Calculated properties

crystal	space group	theory	unit cell dimension a [Å]	lattice constant c [Å]	volumetric mass density [g/cm^3]	mean nearest-neighbour (NN) spacing [Å]
TlHCl2	R-3m	r²SCAN	5.011	18.12	3.493	1.976